Relaxed structures from a DFT study of Al on Ge's site next to Sb on Ge's site in GeO2 (P42/mnm)

They can include metastable forms and reference structures, such as a clean host or a free molecule. Learned potentials proposed many of the starting structures, and made any amorphous part.

A periodic cell (AlGe46O96Sb), relaxed in HSE06:
144
Lattice="0 8.8155 8.5845 8.8155 0 -8.5845 0 8.8155 -8.5845" pbc="T T T"
O 7.429 7.43 -14.31
O 7.958 5.269 -12.878
O 5.268 7.959 -12.878
O 7.944 9.687 -12.816
Ge 8.812 4.407 -11.446
O 7.465 7.465 -11.446
Ge 4.406 8.813 -11.446
O 5.754 10.171 -11.443
O 7.46 11.877 -11.443
O 7.964 5.271 -10.016
Ge 6.615 6.616 -10.007
O 5.271 7.965 -10.016
O 3.559 9.667 -10.019
O 7.959 9.672 -9.992
Ge 6.605 11.026 -10.01
O 5.262 12.369 -10.018
O 7.965 14.072 -10.019
O 7.454 3.072 -8.592
Ge 8.81 4.405 -8.587
O 5.759 5.76 -8.582
O 3.071 7.455 -8.592
O 7.466 7.467 -8.575
Ge 4.404 8.811 -8.587
O 5.757 10.166 -8.582
O 7.465 11.874 -8.582
O 7.934 0.881 -7.223
Ge 6.599 2.216 -7.167
O 5.259 3.557 -7.156
O 3.556 5.26 -7.156
O 7.96 5.259 -7.152
Ge 2.215 6.6 -7.167
O 0.881 7.935 -7.223
O 5.258 7.96 -7.152
O 3.557 9.673 -7.155
Ge 2.226 11.042 -7.195
Ge 6.609 11.023 -7.153
O 5.262 12.37 -7.154
O 7.958 14.075 -7.155
Ge 6.589 15.405 -7.195
Ge 6.61 6.611 -7.149
O 7.96 9.671 -7.142
Sb 0 8.816 -5.755
O 5.769 1.345 -5.719
O 7.471 3.046 -5.719
O 3.061 3.062 -5.721
Ge 4.407 4.408 -5.732
O 1.344 5.77 -5.719
O 5.754 5.755 -5.721
O 3.045 7.472 -5.72
O 7.461 7.462 -5.72
Ge 4.41 8.82 -5.724
O 1.386 10.202 -5.726
O 5.755 10.169 -5.724
O 3.064 11.88 -5.731
O 7.463 11.876 -5.724
Ge 4.407 13.224 -5.723
Ge 8.812 13.221 -5.724
O 5.751 14.568 -5.731
O 3.562 0.855 -4.295
Ge 2.206 2.207 -4.289
Ge 6.579 2.237 -4.284
O 0.855 3.563 -4.295
O 5.255 3.561 -4.294
O 3.56 5.255 -4.294
O 7.96 5.253 -4.295
Ge 2.236 6.58 -4.284
Ge 6.609 6.61 -4.289
O 5.252 7.961 -4.295
O 3.546 9.673 -4.294
O 7.961 9.67 -4.295
Ge 6.611 11.02 -4.293
Ge 2.234 11.05 -4.278
O 0.857 12.363 -4.294
O 5.259 12.372 -4.292
O 3.556 14.075 -4.292
Ge 6.581 15.397 -4.278
O 0.87 7.945 -4.232
O 3.059 3.06 -2.859
Ge 4.407 4.408 -2.852
O 1.355 5.755 -2.859
O 5.756 5.757 -2.859
O 3.061 7.461 -2.859
O 7.46 7.46 -2.871
Ge 4.408 8.819 -2.862
O 1.35 10.167 -2.861
O 5.745 10.173 -2.872
O 3.06 11.876 -2.851
O 7.458 11.886 -2.872
Ge 0.003 13.225 -2.862
Ge 4.407 13.224 -2.855
O 1.356 14.561 -2.872
O 5.755 14.571 -2.851
O 3.07 16.275 -2.872
Ge 0 8.816 -2.802
O 7.954 9.677 -1.461
O 0.861 16.771 -1.461
Ge 2.192 2.192 -1.429
O 0.85 3.56 -1.434
O 3.552 5.263 -1.433
Ge 2.21 6.606 -1.425
Ge 6.623 6.624 -1.429
O 0.855 7.96 -1.407
O 5.256 7.965 -1.434
O 3.544 9.667 -1.432
Ge 2.2 11.016 -1.422
Ge 6.637 10.994 -1.442
O 0.851 12.361 -1.432
O 5.264 12.367 -1.434
O 3.55 14.081 -1.434
Ge 2.178 15.453 -1.442
O 1.365 1.366 -0.003
O 3.076 3.077 -0.017
Ge 4.407 4.408 -0.001
O 5.739 5.74 -0.017
O 1.35 5.758 0.002
O 3.058 7.466 0.002
O 7.449 7.45 -0.003
Ge 0 8.816 0.027
Ge 4.411 8.821 -0.003
O 1.348 10.165 0.009
O 5.743 10.177 -0.007
O 3.056 11.872 0.002
Ge 0.004 13.227 -0.003
Ge 4.407 13.224 -0.015
O 1.36 14.56 -0.007
O 0.856 3.557 1.429
O 3.553 5.263 1.431
Ge 2.206 6.61 1.431
O 0.854 7.961 1.442
O 5.258 7.959 1.429
O 3.557 9.672 1.433
Ge 2.205 11.021 1.436
O 0.855 12.373 1.433
Ge 0.003 4.411 2.86
O 1.352 5.756 2.861
O 3.06 7.463 2.861
Ge 0 8.816 2.874
Ge 4.405 8.812 2.86
O 1.354 10.17 2.864
Ge 2.203 6.612 4.291
O 0.854 7.962 4.29
Ge 0 8.816 5.733
O 1.355 10.172 5.714
Al 0 8.816 8.513

A periodic cell (AlGe46O96Sb), relaxed in DD-r2SCAN (24.9% exact exchange):
144
Lattice="0 8.7384 8.5328 8.7384 0 -8.5328 0 8.7384 -8.5328" pbc="T T T"
O 7.364 7.365 -14.225
O 7.886 5.225 -12.802
O 5.224 7.887 -12.802
O 7.872 9.604 -12.74
Ge 8.735 4.369 -11.378
O 7.402 7.403 -11.378
Ge 4.368 8.736 -11.378
O 5.701 10.079 -11.375
O 7.397 11.775 -11.375
O 7.891 5.228 -9.957
O 5.227 7.892 -9.957
O 3.525 9.585 -9.96
Ge 6.547 10.929 -9.95
O 5.219 12.258 -9.959
O 7.892 13.951 -9.96
Ge 6.557 6.558 -9.947
O 7.887 9.59 -9.933
O 7.391 3.049 -8.541
Ge 8.733 4.367 -8.537
O 5.705 5.707 -8.532
O 3.048 7.392 -8.541
O 7.403 7.404 -8.525
Ge 4.366 8.734 -8.537
O 5.704 10.074 -8.532
O 7.402 11.772 -8.532
O 7.861 0.877 -7.179
O 0.876 7.862 -7.179
Ge 2.207 10.946 -7.153
Ge 6.53 15.27 -7.153
Ge 6.54 2.198 -7.126
O 5.215 3.523 -7.113
O 3.522 5.216 -7.113
O 7.887 5.216 -7.11
Ge 2.197 6.541 -7.126
Ge 6.552 6.553 -7.107
O 5.215 7.888 -7.11
O 3.523 9.591 -7.113
O 7.888 9.589 -7.1
Ge 6.551 10.926 -7.111
O 5.218 12.258 -7.113
O 7.886 13.954 -7.113
O 5.716 1.33 -5.686
O 3.036 3.037 -5.688
O 7.408 3.022 -5.686
Ge 4.369 4.37 -5.697
O 1.329 5.717 -5.686
O 5.701 5.702 -5.688
O 3.021 7.409 -5.686
O 7.398 7.399 -5.687
Sb -0.001 8.739 -5.721
Ge 4.371 8.742 -5.691
O 1.373 10.112 -5.692
O 5.702 10.077 -5.69
O 3.04 11.779 -5.698
O 7.4 11.775 -5.69
Ge 4.368 13.108 -5.69
Ge 8.734 13.105 -5.691
O 5.697 14.436 -5.698
O 3.528 0.851 -4.27
Ge 2.186 2.187 -4.264
Ge 6.523 2.216 -4.259
O 0.85 3.529 -4.27
O 5.211 3.527 -4.269
O 3.526 5.212 -4.269
O 7.887 5.21 -4.27
Ge 2.215 6.524 -4.259
Ge 6.551 6.552 -4.264
O 5.209 7.889 -4.27
O 3.513 9.591 -4.269
O 7.888 9.588 -4.27
Ge 6.553 10.923 -4.268
Ge 2.215 10.954 -4.254
O 0.851 12.252 -4.269
O 5.215 12.261 -4.268
O 3.522 13.955 -4.268
Ge 6.522 15.262 -4.254
O 0.865 7.873 -4.207
O 7.397 7.398 -2.855
O 5.691 10.082 -2.856
O 7.395 11.786 -2.856
O 1.342 14.43 -2.856
O 3.046 16.134 -2.856
O 3.034 3.035 -2.843
Ge 4.368 4.37 -2.837
O 1.34 5.702 -2.843
O 5.703 5.704 -2.843
O 3.036 7.398 -2.843
Ge -0.001 8.739 -2.786
Ge 4.369 8.741 -2.846
O 1.335 10.075 -2.845
O 3.036 11.775 -2.835
Ge 0.002 13.109 -2.846
Ge 4.368 13.108 -2.84
O 5.701 14.441 -2.835
O 7.881 9.596 -1.456
O 0.856 16.62 -1.456
Ge 2.172 2.173 -1.421
O 0.845 3.526 -1.427
O 3.518 5.22 -1.426
Ge 2.19 6.548 -1.418
Ge 6.565 6.567 -1.421
O 0.85 7.888 -1.4
O 5.212 7.893 -1.427
O 3.51 9.585 -1.425
Ge 2.18 10.92 -1.415
Ge 6.576 10.901 -1.434
O 0.846 12.25 -1.425
O 5.22 12.256 -1.427
O 3.517 13.96 -1.427
Ge 2.161 15.315 -1.434
O 1.351 1.352 -0.004
O 3.051 3.052 -0.018
Ge 4.368 4.37 -0.003
O 1.335 5.705 0.001
O 5.686 5.687 -0.018
O 3.033 7.404 0.001
O 7.386 7.387 -0.004
Ge -0.001 8.739 0.026
Ge 4.371 8.743 -0.004
O 1.334 10.073 0.008
O 5.689 10.086 -0.009
O 3.032 11.771 0.001
Ge 0.004 13.111 -0.004
Ge 4.368 13.108 -0.015
O 1.346 14.429 -0.009
O 0.851 3.524 1.42
O 3.519 5.219 1.42
Ge 2.186 6.552 1.422
O 0.849 7.889 1.432
O 5.214 7.887 1.42
O 3.522 9.59 1.423
Ge 2.185 10.924 1.426
O 0.85 12.262 1.423
Ge 0.003 4.372 2.842
O 1.337 5.703 2.843
O 3.035 7.401 2.843
Ge 4.366 8.735 2.842
O 1.339 10.078 2.846
Ge -0.001 8.739 2.855
Ge 2.184 6.554 4.264
O 0.849 7.889 4.262
Ge -0.001 8.739 5.698
O 1.34 10.08 5.678
Al -0.001 8.739 8.459

A periodic cell (AlGe46O96Sb), relaxed in r2SCAN:
144
Lattice="0 8.8232 8.6103 8.8232 0 -8.6103 0 8.8232 -8.6103" pbc="T T T"
O 7.434 7.435 -14.355
O 7.963 5.275 -12.918
O 5.274 7.965 -12.918
O 7.949 9.697 -12.854
Ge 8.82 4.411 -11.482
O 7.472 7.473 -11.481
Ge 4.41 8.821 -11.482
O 5.757 10.179 -11.479
O 7.467 11.889 -11.479
O 7.969 5.277 -10.048
Ge 6.621 6.622 -10.038
O 5.276 7.97 -10.048
O 3.56 9.676 -10.05
O 7.965 9.681 -10.023
Ge 6.611 11.035 -10.041
O 5.268 12.378 -10.049
O 7.97 14.086 -10.05
O 7.461 3.076 -8.619
Ge 8.818 4.409 -8.614
O 5.763 5.764 -8.609
O 3.076 7.462 -8.619
O 7.474 7.475 -8.602
Ge 4.408 8.819 -8.614
O 5.761 10.173 -8.609
O 7.473 11.885 -8.609
O 7.94 0.883 -7.251
O 0.882 7.941 -7.251
Ge 6.605 2.218 -7.19
O 5.264 3.559 -7.178
O 3.558 5.265 -7.178
O 7.965 5.265 -7.175
Ge 2.217 6.606 -7.19
Ge 6.616 6.617 -7.172
O 5.264 7.966 -7.175
O 3.558 9.682 -7.178
O 7.966 9.68 -7.165
Ge 6.614 11.032 -7.176
Ge 2.228 11.052 -7.219
O 5.267 12.379 -7.177
O 7.964 14.088 -7.178
Ge 6.594 15.418 -7.219
Sb -0.001 8.824 -5.773
O 3.068 11.892 -5.75
O 5.754 14.578 -5.75
O 5.774 1.344 -5.738
O 7.479 3.049 -5.738
O 3.064 3.065 -5.74
Ge 4.411 4.412 -5.75
O 1.343 5.775 -5.738
O 5.758 5.759 -5.74
O 3.048 7.48 -5.738
O 7.468 7.469 -5.738
Ge 4.413 8.827 -5.743
O 1.388 10.212 -5.745
O 5.759 10.176 -5.742
O 7.47 11.887 -5.742
Ge 4.411 13.235 -5.742
Ge 8.819 13.233 -5.743
O 3.564 0.857 -4.309
Ge 2.207 2.209 -4.303
Ge 6.585 2.238 -4.298
O 0.856 3.565 -4.309
O 5.26 3.563 -4.308
O 3.562 5.261 -4.308
O 7.966 5.259 -4.309
Ge 2.237 6.586 -4.298
Ge 6.614 6.615 -4.303
O 5.258 7.967 -4.309
O 3.548 9.683 -4.308
O 7.966 9.68 -4.309
Ge 6.617 11.029 -4.307
Ge 2.236 11.061 -4.292
O 0.858 12.372 -4.308
O 5.264 12.382 -4.306
O 3.557 14.089 -4.306
Ge 6.586 15.41 -4.292
O 0.873 7.95 -4.244
O 3.062 3.063 -2.869
Ge 4.411 4.412 -2.862
O 1.355 5.758 -2.868
O 5.76 5.761 -2.869
O 3.065 7.468 -2.869
O 7.467 7.468 -2.881
Ge 4.412 8.827 -2.871
O 1.35 10.174 -2.871
O 5.748 10.18 -2.882
O 3.064 11.888 -2.86
O 7.466 11.898 -2.882
Ge 0.002 13.236 -2.871
Ge 4.411 13.235 -2.865
O 1.356 14.572 -2.882
O 5.758 14.582 -2.86
O 3.074 16.29 -2.882
Ge -0.001 8.824 -2.81
O 7.961 9.685 -1.465
O 0.861 16.785 -1.465
Ge 2.192 2.194 -1.434
O 0.852 3.561 -1.44
O 3.554 5.269 -1.439
Ge 2.211 6.612 -1.431
Ge 6.629 6.63 -1.434
O 0.857 7.966 -1.412
O 5.262 7.971 -1.44
O 3.546 9.677 -1.437
Ge 2.201 11.026 -1.428
Ge 6.642 11.004 -1.448
O 0.852 12.37 -1.437
O 5.27 12.376 -1.44
O 3.552 14.094 -1.44
Ge 2.18 15.466 -1.448
O 1.363 1.365 -0.005
O 3.079 3.08 -0.018
Ge 4.411 4.412 -0.003
O 5.743 5.744 -0.018
O 1.349 5.762 0.001
O 3.061 7.474 0.001
O 7.458 7.459 -0.005
Ge -0.001 8.824 0.026
Ge 4.414 8.828 -0.004
O 1.348 10.172 0.008
O 5.746 10.185 -0.009
O 3.059 11.884 0.001
Ge 0.004 13.238 -0.004
Ge 4.411 13.235 -0.016
O 1.361 14.571 -0.009
O 0.858 3.559 1.432
O 3.555 5.268 1.433
Ge 2.208 6.615 1.434
O 0.856 7.967 1.446
O 5.264 7.965 1.432
O 3.558 9.681 1.436
Ge 2.206 11.031 1.439
O 0.857 12.382 1.436
Ge 0.003 4.415 2.867
O 1.352 5.76 2.868
O 3.063 7.471 2.868
Ge -0.001 8.824 2.882
Ge 4.408 8.82 2.867
O 1.354 10.178 2.872
Ge 2.205 6.618 4.303
O 0.856 7.967 4.302
Ge -0.001 8.824 5.75
O 1.355 10.179 5.73
Al -0.001 8.824 8.537
